Computed values

Task: estimate the PET-OMAD-S (machine-learned potential) result for Li2TaPO6 in P4/m (remark: without LO-TO splitting).
Answer: top zone-centre optical mode 950 cm^-1

Q: What does Stillinger-Weber (force field) give for ZnS in P6_3mc, hexagonal ((0001) biaxial strain, ε = +1%)?
A: The strain energy E_s is 1.147 meV/atom and the mean in-plane normal stress in the tension-positive convention is 0.920 GPa.

Q: What does DFT (PBEsol) give for NaCrTeS4 in P2/m (-4.5% uniaxial strain along [010])?
A: The maximum local spin moment is 2.663 μB.

Task: estimate the HSE06 hybrid DFT result for a freestanding sheet of BiSb3Te6.
Answer: computed band gap E_g 1.1 eV

Task: estimate the PET-OMat-S (machine-learned potential) result for Co6AgNi in P-6m2, hexagonal.
Answer: C44 68.24 GPa, Hill-averaged Poisson ratio 0.311, v_L (polycrystal) 5.391 km s⁻¹, isotropic aggregate V_S 2.822 km s⁻¹ and θ_D from the mean sound velocity 413.7 K

Task: estimate the DFT (PBE) result for Sr2ZrSnO6 in P4/mbm, tetragonal.
Answer: effective mass of electrons 0.37 m0

Task: estimate the PBE+D3(BJ) result for BaO in P4/nmm, tetragonal (lattice fixed to that of PbO).
Answer: computed band gap E_g 2.4 eV
Experiment gives unstrained BaO (rocksalt, Fm-3m) a band gap of 4.0 eV.

Q: What does PBEsol0 give for ordered Sn0.125Si0.875 in Amm2, orthorhombic ((001) biaxial strain, ε = -1%)?
A: The computed band gap E_g is 1.3 eV.